Calculated properties

| formula | symmetry | case | method | remark | result |
|---|---|---|---|---|---|
| WV2C2 | R-3m | - | hybrid DFT (HSE06) | - | formation enthalpy -0.33 eV per atom |
| Ra4TeSeF4 | Cmmm | - | SOGGA | - | shear modulus (VRH average) 19.43 GPa; modulus of elasticity (Hill average) 50.54 GPa; highest Γ-point phonon frequency of the simulation cell 275.4 1/cm; excess enthalpy over a mechanical mixture of I4/mmm Ra2TeF2 and I4/mmm Ra2SeF2 9.257 meV atom⁻¹; Poisson's ratio from the Hill-averaged bulk and shear moduli 0.301; aggregate compressional wave velocity V_P 3.035 km/s |
| PbSn4Te5 | R-3m | - | DFT (PBEsol) | without LO-TO splitting | highest optical phonon frequency at Γ 135 1/cm |
| χ-WCo3 | - | (0001) in-plane biaxial strain of -3% | EAM (force field) | - | lowest zone-centre optic mode frequency (negative when imaginary) -90.90 1/cm |
| Nb3S3SeTe2 | Cm | - | DFT-LDA | doubtful: it includes the strain energy of another functional's geometry | formation enthalpy -0.93 eV per atom |
| Mg2Cd4S3Se3 | P3m1 | (0001) in-plane biaxial strain of +2% | DFT (r2SCAN) | - | ε(0) 8.7 |
| Rh4As4SeS3 | Cm | - | PBEsol0 | doubtful | calculated VBM–CBM gap 1.28 eV |
| Ba2IrH5 | I4mm | - | hybrid DFT (HSE06) | - | calculated VBM–CBM gap 0.78 eV |